First-principles data

compound & space group & system & method & remark & result \\
\hline
InAl$_{5}$P$_{6}$ & R3 & same cell size and shape as InGa$_{5}$P$_{6}$ & HSE06 & without LO-TO splitting & highest zone-center phonon frequency 450 cm-1 \\
TiAg2Al & Fm-3m & - & PBEsol & - & density of states within about 0.2 eV of the Fermi level 0.555 states/eV per atom; mean Fermi velocity 4.101 10⁵ m/s; shear modulus (Hill average) 32.34 GPa; Young's modulus (Hill average) 89.60 GPa; elastic constant C11 137.9 GPa; elastic constant C12 126.2 GPa \\